Computed values

We ran r2SCAN+SOC on S-site C in TiS [P-6m2] (1 in 27) and found that its energy of substitution is 3.17 eV.

We ran GGA-PBEsol on Li substituting for Ni in PtNi3 [P63/mmc] (1 in 18) and found that its energy of substitution is -0.47 eV.

When Zn substituting for Pd (next to 11 Ag and 1 Pd) in Pd3Ag13 [Amm2] (1 in 6) is calculated with DFT-LDA (remark: doubtful: it includes the strain energy of another functional's geometry), the energy of substitution is -0.06 eV.

We ran GGA-PBEsol on Te-site As (site 2 of 4) in Cd4ZnSTe4 [Cm] (1 in 12) and found that its energy of substitution is 1.36 eV.

When Lu at a substitutional site (12-fold site) in β-W (1 in 32) is calculated with PET-OMat-S (machine-learned potential), the energy of substitution is 2.07 eV.

We ran AM05 on Nb-site Rh in NbO [Pm-3m] (1 in 12) (remark: doubtful: it includes the strain energy of another functional's geometry) and found that its energy of substitution is 2.85 eV.

We ran r2SCAN meta-GGA on N-site As in LaCN2F [Cmcm] (1 in 20) (remark: doubtful: the cell isn't fully relaxed) and found that its energy of substitution is 3.96 eV.

When C-site B in Mg2Sc6C [Fm-3m] (1 in 4) is calculated with GGA-PBEsol, the energy of substitution is 1.12 eV.

When Sb-site Ge in CaZnSbH [R-3m] (1 in 8) is calculated with SOGGA, the energy of substitution is 0.73 eV.

When Se-site Br (site 1 of 4) in KSb2Se4 [P-1] (1 in 16) is calculated with DFT-LDA (remark: doubtful: it includes the strain energy of another functional's geometry), the energy of substitution is -0.48 eV.

When Cu-site Ni in Au5CuBi [P4/mmm] (1 in 4) is calculated with vdW-DF2 (remark: doubtful: it includes the strain energy of another functional's geometry), the energy of substitution is 0.49 eV.

When Mn substituting for Ni (4-fold site) in Ca2CoNi3As4 [C222] (1 in 9) is calculated with r2SCAN meta-GGA, the energy of substitution is -0.04 eV.

When S-site Se (site 2 of 2) in ScIn3S6 [R3] (1 in 18) is calculated with HSE06 hybrid DFT (remark: doubtful: it includes the strain energy of another functional's geometry), the energy of substitution is 0.19 eV.

We ran r2SCAN+SOC on Te-site Br in Pt2Bi3Te [P-3] (1 in 6) (remark: doubtful: it includes the strain energy of another functional's geometry) and found that its energy of substitution is 0.59 eV.

We ran SevenNet-l3i5 (machine-learned potential) on Yb-site Hf (20-fold site) in YbCuAl2 [C2/m] (1 in 9) and found that its energy of substitution is 0.63 eV.

We ran r2SCAN+rVV10 on K-site Sr in beta-KP2SbSe6 (1 in 4) (remark: doubtful: it includes the strain energy of another functional's geometry) and found that its energy of substitution is -1.18 eV.

We ran r2SCAN+SOC on Si-site Ga in Mo4C3Si [Pmm2] (1 in 4) (remark: doubtful: it includes the strain energy of another functional's geometry) and found that its energy of substitution is 1.51 eV.

When Sb-site Au in famatinite (Cu3SbS4) (1 in 4) is calculated with r2SCAN+D4, the energy of substitution is 1.13 eV.

When W-site Re in SrWO4 [C2/c] (1 in 4) is calculated with r2SCAN meta-GGA, the energy of substitution is 3.16 eV.

When Ge-site As in Ca3PdAl3Ge2 [P31m] (1 in 6) is calculated with r2SCAN meta-GGA, the energy of substitution is -1.16 eV.

When Si-site Ga in Ag2In2SiS6 [Cc] (1 in 4) is calculated with r2SCAN meta-GGA, the energy of substitution is 1.35 eV.

We ran rSCAN on Mn substituting for Zr in c-Zr3N4 [I-43d] (1 in 12) (remark: doubtful: it includes the strain energy of another functional's geometry) and found that its energy of substitution is 4.87 eV.

When Zn-site Cu in CdSnZnO3 [P21/m] (1 in 4) is calculated with r2SCAN+D3(BJ), the energy of substitution is 1.82 eV.

We ran DFT-LDA on Br substituting for Te (next to 3 Al) in Ga3AlTeSe3 [P3m1] (1 in 6) (remark: doubtful: it includes the strain energy of another functional's geometry) and found that its energy of substitution is -0.11 eV.